Computed values

Within HSE06, tetragonal MoIr2Rh4Ga (P4/mmm) is found to have a computed VBM–CBM gap of 0.00 eV.
Within MS1, a neutral interstitial H atom in hexagonal BaIrGa2 (P6_3/mmc) (32-atom cell, from the pure elements) (remark: doubtful: it includes the strain energy of another functional's geometry) is found to have a formation energy of -0.48 eV.
A (110) film of WIr (about 8 Å thick, with Pt for the outermost Ir) was studied in HSE06, where its computed VBM–CBM gap equals 0.00 eV.
Within HSE06, tetragonal Au4Si (I-42m) is found to have a density of states N(E) averaged over approximately EF ± 0.2 eV of 0.085 states/eV per atom.
Within r2SCAN+SOC, Ta6Nb (C2/m) is found to have a density of states N(E) averaged over approximately EF ± 0.2 eV of 1.308 states/eV per atom.
Within AM05, trigonal Hf3W3C4Si2 (P3m1) is found to have a density of states N(E) averaged over approximately EF ± 0.4 eV of 0.423 states/eV per atom.
Within r2SCAN, monoclinic Hf2ZrC2N (Cm) is found to have a mass density of 10.89 g/cm³, a mean nearest-neighbor separation of 2.281 Å, an a-axis lattice constant of 16.99 Å, a b lattice parameter of 3.268 Å, a c-axis length of 5.664 Å and a β (conventional cell) of 109.5 degrees.
A neutral Ga vacancy (site 1 of 3) in orthorhombic Mg6Ga5Al (Immm) (36-atom cell) was studied in rMS-RPBEl, where its density of states N(E) averaged over approximately EF ± 0.4 eV equals 0.357 states/eV per atom.
Mo3N2 (R-3m) was studied in vdW-DF2, where its density of states N(E) averaged over approximately EF ± 0.4 eV equals 0.556 states/eV per atom.
Within r2SCAN+D3(BJ), a neutral Te-on-Se antisite (site 6 of 7) in Pt3ZrTeSe7 (P3m1) (36-atom cell) is found to have a density of states N(E) averaged over approximately EF ± 0.4 eV of 0.226 states/eV per atom.
The neutral Tl self-interstitial in rhombohedral Li2TlBiCl6 (R-3) (30-atom cell, from the pure elements) was studied in SOGGA (remark: doubtful: it includes the strain energy of another functional's geometry), where its formation energy equals 1.03 eV.
Within PET-OMat-S (machine-learned potential), InAlSe2 (R3m) is found to have an E_form of -0.61 eV/atom.
Within SevenNet-0 (machine-learned potential), rhombohedral W2Co3Cu3 (R32) is found to have a volume per atom of 12.5 Å3/atom.
A substitutional Au impurity at the Cu site in chalcopyrite CuInSe2 (1 in 8) was studied in HSE06 (remark: doubtful: it includes the strain energy of another functional's geometry), where its energy of substitution equals 0.85 eV.
The (100) surface of V2GeO6 (C2/m) (6.9 Å film) was studied in HSE06, where its total magnetic moment per atom equals 0.22 Bohr magnetons per atom.
hexagonal USi2(11-20) surface (4.0 Å film) was studied in HSE06 (remark: doubtful: the cells may be in different spin or electronic states, so their differences needn't come from the stated change), where its total magnetic moment per atom equals 0.66 Bohr magnetons per atom.